{"compound": "MgHfNi2Bi2", "space_group": "I-42d, no. 122", "system": "electron carriers", "method": "HSE06 + spin-orbit coupling", "Seebeck coefficient at 900 K (doping 1e+18 per cm³) [μV/K]": 17, "Seebeck coefficient at 900 K (doping 1e+19 per cm³) [μV/K]": -39, "Seebeck coefficient at 900 K (doping 1e+20 per cm³) [μV/K]": -277, "Seebeck coefficient at 900 K (doping 1e+21 per cm³) [μV/K]": -156}
{"compound": "beta′-MoO3", "system": "free holes", "method": "HSE06 + spin-orbit coupling", "Seebeck coefficient at 600 K (doping 1e+18 per cm³) [μV/K]": 773, "Seebeck coefficient at 600 K (doping 1e+19 per cm³) [μV/K]": 574, "Seebeck coefficient at 600 K (doping 1e+20 per cm³) [μV/K]": 376, "Seebeck coefficient at 600 K (doping 1e+21 per cm³) [μV/K]": 178}
{"compound": "sphalerite ZnSe", "system": "free holes", "method": "PBEsol on HSE06 bands + spin-orbit coupling", "drift mobility at 300 K [cm²/(V s)]": 81, "weighted mobility at 300 K [cm²/(V s)]": 80, "diffusion coefficient at 300 K [cm²/s]": 2.1, "momentum relaxation time at 300 K [fs]": 31, "acoustic branches share of resistance to nearest 5 percent": 5, "conductivity mass at 300 K [m_e]": 0.66}
{"compound": "Zn3(AsO4)2·8H2O", "space_group": "C2/m", "method": "r2SCAN+rVV10", "highest phonon frequency [cm-1]": 3518, "highest longitudinal phonon frequency at gamma [cm-1]": 3516, "mean phonon frequency [cm-1]": 953, "Debye temperature of the mean phonon frequency [K]": 1828, "widest phonon gap [cm-1]": 1439, "zero point energy [meV/atom]": 177.2}
{"compound": "beta-Li3TaO4", "space_group": "C2/c, no. 15", "method": "DFT (r2SCAN)", "highest mode slope [cm-1/GPa]": 4.3, "highest mode Gruneisen parameter": 0.54, "least Gruneisen parameter of modes from 50 cm-1": 0.49, "bulk modulus [GPa]": 101}
{"compound": "InSbS4", "space_group": "P2/m, no. 10", "method": "r2SCAN + spin-orbit coupling", "remark": "The undoped crystal's own electrons and holes change the coefficient by 10 μV/K or more up to 10¹⁸ per cm³ at 600 K and up to 10¹⁹ at 900 K, and the second set's often at heavier doping and lower temperature too. Those values, of which some even have their sign reversed, hang on the gap, and on giving electrons and holes the same relaxation time. r2SCAN usually makes a gap too narrow. HSE06 gives these bands a gap of 1.13 eV", "undoped conductivity over relaxation time (third, 300 K) [×10¹⁸ per Ω m s]": 1.3e-05, "undoped conductivity over relaxation time (third, 600 K) [×10¹⁸ per Ω m s]": 0.010, "undoped conductivity over relaxation time (third, 900 K) [×10¹⁸ per Ω m s]": 0.13}
{"compound": "ZnMnCrS4", "space_group": "Imma, no. 74", "system": "at 300 K", "method": "DFT (r2SCAN)", "frequency below which heat is carried in 100 nm grains (50%) [cm-1]": 74, "frequency below which heat is carried in 100 nm grains (90%) [cm-1]": 177}
{"compound": "Ga4SbAs3", "space_group": "P-43m", "method": "r2SCAN+rVV10", "vibrational free energy (50 K) [meV/atom]": 31, "vibrational free energy (100 K) [meV/atom]": 27, "vibrational free energy (200 K) [meV/atom]": 8, "vibrational free energy (298 K) [meV/atom]": -22, "vibrational free energy (600 K) [meV/atom]": -156, "vibrational free energy (1000 K) [meV/atom]": -394}
{"compound": "chalcopyrite CdSnAs2", "system": "free holes", "method": "r2SCAN + spin-orbit coupling", "remark": "The undoped crystal's own electrons and holes change the coefficient by 10 μV/K or more up to 10¹⁹ per cm³ at 300 K, up to 10¹⁹ at 600 K and up to 10²⁰ at 900 K, and the second set's often at heavier doping and lower temperature too. Those values, of which some even have their sign reversed, hang on the gap, and on giving electrons and holes the same relaxation time. r2SCAN usually makes a gap too narrow. HSE06 gives these bands a gap of 0.25 eV", "highest power factor over relaxation time (with a coefficient of at least 100 microvolt per K, 300 K) [×10¹⁰ W/(m K² s)]": 5.9, "highest power factor over relaxation time (with a coefficient of at least 100 microvolt per K, 600 K) [×10¹⁰ W/(m K² s)]": 27}
{"compound": "Y3In3ZrSe8", "space_group": "R-3m", "method": "r2SCAN + spin-orbit coupling", "remark": "The undoped crystal's own electrons and holes change the coefficient by 10 μV/K or more up to 10¹⁸ per cm³ at 300 K, up to 10¹⁹ at 600 K and up to 10¹⁹ at 900 K, and the second set's often at heavier doping and lower temperature too. Those values hang on the gap, and on giving electrons and holes the same relaxation time. r2SCAN usually makes a gap too narrow. HSE06 gives these bands a gap of 0.48 eV", "undoped conductivity over relaxation time (a, 300 K) [×10¹⁸ per Ω m s]": 0.025, "undoped conductivity over relaxation time (a, 600 K) [×10¹⁸ per Ω m s]": 0.47, "undoped conductivity over relaxation time (a, 900 K) [×10¹⁸ per Ω m s]": 1.5, "undoped conductivity over relaxation time (c, 300 K) [×10¹⁸ per Ω m s]": 0.043, "undoped conductivity over relaxation time (c, 600 K) [×10¹⁸ per Ω m s]": 0.81, "undoped conductivity over relaxation time (c, 900 K) [×10¹⁸ per Ω m s]": 2.6}
{"compound": "BiFeO4", "space_group": "I41md, no. 109", "system": "at 300 K", "method": "r2SCAN+U", "frequency below which heat is carried in 100 nm grains (50%) [cm-1]": 85, "frequency below which heat is carried in 100 nm grains (90%) [cm-1]": 218}
{"compound": "Ca3SnF2", "space_group": "Cmcm, no. 63", "method": "DFT (r2SCAN)", "calculated band gap [eV]": 1.27}
{"compound": "AmAsO4", "space_group": "I41/a, no. 88", "method": "DFT (r2SCAN)", "rms displacement along one axis at 0 K (Am) [Å]": 0.028, "rms displacement along one axis at 0 K (As) [Å]": 0.033, "rms displacement along one axis at 0 K (O) [Å]": 0.056}
{"compound": "Ca3(BO3)As", "space_group": "P63/mmc, no. 194", "system": "electron carriers", "method": "r2SCAN + spin-orbit coupling", "Seebeck coefficient at 600 K (doping 1e+18 per cm³) [μV/K]": -672, "Seebeck coefficient at 600 K (doping 1e+19 per cm³) [μV/K]": -475, "Seebeck coefficient at 600 K (doping 1e+20 per cm³) [μV/K]": -290, "Seebeck coefficient at 600 K (doping 1e+21 per cm³) [μV/K]": -135}
{"compound": "TaVO4", "space_group": "P21/c, no. 14", "method": "r2SCAN+U", "remark": "without LO-TO splitting", "highest zone-center phonon frequency [cm⁻¹]": 876}
{"compound": "La3MoO7", "space_group": "P212121", "system": "at 300 K", "method": "r2SCAN+U", "frequency below which heat is carried in 100 nm grains (50%) [cm-1]": 53, "frequency below which heat is carried in 100 nm grains (90%) [cm-1]": 219}
{"compound": "BaAg2SnTeS3", "space_group": "P1, no. 1", "system": "electron carriers", "method": "r2SCAN + spin-orbit coupling", "remark": "The undoped crystal's own electrons and holes change the coefficient by 10 μV/K or more up to 10¹⁸ per cm³ at 900 K, and the second set's often at heavier doping and lower temperature too. Those values hang on the gap, and on giving electrons and holes the same relaxation time. r2SCAN usually makes a gap too narrow. HSE06 gives these bands a gap of 1.31 eV", "Seebeck coefficient at 900 K (doping 1e+18 per cm³) [μV/K]": -455, "Seebeck coefficient at 900 K (doping 1e+19 per cm³) [μV/K]": -437, "Seebeck coefficient at 900 K (doping 1e+20 per cm³) [μV/K]": -259, "Seebeck coefficient at 900 K (doping 1e+21 per cm³) [μV/K]": -113}
{"compound": "SrAu2S4", "space_group": "I41/a, no. 88", "method": "DFT (r2SCAN)", "electron Frohlich coupling": 0.713, "electron polaron binding [meV]": 14, "electron polaron mass [m_e]": 1.2, "hole Frohlich coupling": 0.908, "hole polaron binding [meV]": 18, "hole polaron mass [m_e]": 1.9}
{"compound": "DyMoB4", "space_group": "Pbam, no. 55", "method": "hybrid DFT (HSE06)", "undoped Seebeck coefficient (a, 300 K) [μV/K]": -247, "undoped Seebeck coefficient (a, 600 K) [μV/K]": -224, "undoped Seebeck coefficient (a, 900 K) [μV/K]": -188, "undoped Seebeck coefficient (b, 300 K) [μV/K]": -584, "undoped Seebeck coefficient (b, 600 K) [μV/K]": -411, "undoped Seebeck coefficient (b, 900 K) [μV/K]": -314}
{"compound": "Ba3LaScS6", "space_group": "R-3c, no. 167", "system": "free holes", "method": "HSE06 + spin-orbit coupling", "highest power factor over relaxation time (300 K) [×10¹⁰ W/(m K² s)]": 9.9, "highest power factor over relaxation time (600 K) [×10¹⁰ W/(m K² s)]": 18, "highest power factor over relaxation time (900 K) [×10¹⁰ W/(m K² s)]": 23}
{"compound": "In4SeS3", "space_group": "Pmn21, no. 31", "method": "r2SCAN and r2SCAN+rVV10", "electronic permittivity": 6.54, "ionic permittivity": 5.11, "refractive index": 2.56, "birefringence": 0.132, "reflectance below the gap": 0.192, "electronic polarisability [Å³ per formula unit]": 37.4}
{"compound": "ZnBeS2", "space_group": "I-42d, no. 122", "method": "DFT (r2SCAN)", "highest mode slope [cm-1/GPa]": 9.7, "highest mode Gruneisen parameter": 1.52, "least Gruneisen parameter of modes from 50 cm-1": -0.2, "bulk modulus [GPa]": 87}
{"compound": "Mo(PO4)F", "space_group": "C2/m, no. 12", "system": "at 600 K", "method": "r2SCAN+U", "median free path (heat carriers) [nm]": 5.9, "median speed (heat carriers) [km/s]": 3.1, "median lifetime (heat carriers) [ps]": 1.6}
{"compound": "CsNiPdF5", "space_group": "Imma, no. 74", "method": "r2SCAN+U and HSE06", "electronic permittivity": 2.61, "ionic permittivity": 4.89, "refractive index": 1.62, "birefringence": 0.043, "reflectance below the gap": 0.055, "electronic polarisability [Å³ per formula unit]": 10.7}
{"compound": "FeCrF6", "space_group": "R-3, no. 148", "system": "at 600 K", "method": "r2SCAN+U", "frequency below which heat is carried in 100 nm grains (50%) [cm-1]": 91, "frequency below which heat is carried in 100 nm grains (90%) [cm-1]": 326}
{"compound": "Ba2BiTaO6", "space_group": "C2/m", "system": "electrons", "method": "HSE06 + spin-orbit coupling", "Seebeck coefficient at 900 K (doping 1e+18 per cm³) [μV/K]": -657, "Seebeck coefficient at 900 K (doping 1e+19 per cm³) [μV/K]": -460, "Seebeck coefficient at 900 K (doping 1e+20 per cm³) [μV/K]": -276, "Seebeck coefficient at 900 K (doping 1e+21 per cm³) [μV/K]": -126}
{"compound": "Cs2Li3I5", "space_group": "C2/m", "system": "holes", "method": "HSE06 + spin-orbit coupling", "highest power factor over relaxation time (300 K) [×10¹⁰ W/(m K² s)]": 4.3, "highest power factor over relaxation time (600 K) [×10¹⁰ W/(m K² s)]": 9.4, "highest power factor over relaxation time (900 K) [×10¹⁰ W/(m K² s)]": 13}
{"compound": "TaMo2O6", "space_group": "P42nm, no. 102", "method": "r2SCAN+U", "remark": "has imaginary modes", "most imaginary phonon frequency [cm-1]": -207, "highest phonon frequency [cm-1]": 808}
{"compound": "LiCo2O4", "space_group": "P2/m", "method": "r2SCAN+U", "rms displacement along one axis at 298 K (Li) [Å]": 0.151, "rms displacement along one axis at 298 K (Co) [Å]": 0.060, "rms displacement along one axis at 298 K (O) [Å]": 0.071}
{"compound": "Ca3La3(BO3)5", "space_group": "P63mc, no. 186", "method": "DFT (r2SCAN)", "rms displacement at 298 K (O, c) [Å]": 0.094, "rms displacement at 298 K (O, perpendicular to c) [Å]": 0.087}
{"compound": "α-VO(TeO3)", "system": "at 600 K", "method": "r2SCAN+U", "lattice thermal conductivity [W/(m K)]": 3.9, "isotopically pure lattice thermal conductivity [W/(m K)]": 3.9, "lattice thermal conductivity in 100 nm grains [W/(m K)]": 2.9, "lattice thermal diffusivity [mm²/s]": 1.3, "isochoric heat capacity [MJ/(m³ K)]": 2.96, "heat capacity weighted anharmonic linewidth percent of frequency": 3.2}
{"compound": "TlBa3US6", "space_group": "R-3c", "system": "at 600 K", "method": "r2SCAN+rVV10", "cubic forces at classical thermal displacements percent of harmonic": 26, "four phonon percent of heat carrying phonons scattering": 12, "tunnelling percent of conductivity": 33}